{"compound": "SrPb2Bi", "space_group": "P4/mmm, #123", "method": "r2SCAN+rVV10", "D_calc [g/cm³]": 9.46, "decomposition energy (negative if stable) [meV/atom]": 27, "cohesive energy per atom [eV per atom]": 3.16, "Fermi-level density of states [per eV per atom]": 0.61}
{"compound": "Zn4Se3S", "space_group": "R3m", "method": "DFT-HSE06", "calculated lowest direct bandgap [eV]": 2.52, "calculated band gap with SOC [eV]": 2.39}
{"compound": "Y4N2Te2S", "space_group": "C2/m, #12", "method": "DFT-r2SCAN", "D_calc [g/cm³]": 5.10, "decomposition energy (negative if stable) [meV/atom]": 2, "cohesive energy per atom [eV per atom]": 5.69}
{"compound": "VSi31O64", "space_group": "C2, #5", "method": "DFT-r2SCAN", "D_calc [g/cm³]": 2.33, "decomposition energy (negative if stable) [meV/atom]": 17, "cohesive energy per atom [eV per atom]": 6.44}